{"compound": "amorphous InGaZnO4 of low density (4.75 g/cm³)", "system": "In atom (neighbours O at 2.05, 2.07, 2.10, 2.17 and 2.35 Å; nearest metal Zn at 2.91 Å; 4.66 Å from the defect) at interstitial H (charge 0; as H on metal; nearest metals Zn at 1.7 Å, Ga at 2.0 Å, Zn at 3.3 Å, Zn at 3.7 Å and In at 3.7 Å)", "method": "LAK on r2SCAN geometries", "remark": "a learned potential made the glass; the structure isn't a minimum in HSE06; the isotropic part lacks core polarization; this form is never the stable one in HSE06", "A_iso(¹¹⁵In) [MHz]": -59.9, "smallest-magnitude principal value of the ¹¹⁵In hyperfine tensor [MHz]": -57.5, "principal value of A(¹¹⁵In) with the second-largest magnitude [MHz]": -59.9, "largest-magnitude eigenvalue of the In-115 hyperfine matrix [MHz]": -62.4}